* Zr2PSeS [P2/m]: HSE06+D3(BJ) formation energy -1.7 eV/atom
* LiMoCl$_{6}$ [R-3]: PBEsol formation energy -1.1 eV/atom
* RbNaTe [P4/nmm]: PET-OMat-S (machine-learned potential) formation energy -1.0 eV/atom
* NbAu [Cmme]: r2SCAN formation energy -0.1 eV/atom
* V4GaGeC2 [P-6m2]: PET-OMat-S (machine-learned potential) formation energy -0.5 eV/atom
* lanthanum tantalate [C2/c]: r2SCAN formation energy -3.5 eV/atom
* CoPdNi$_{4}$ [Cmmm]: PBEsol formation energy 0.0 eV/atom
* HfTa2Nb2 [C2/m]: PBEsol formation energy 0.1 eV/atom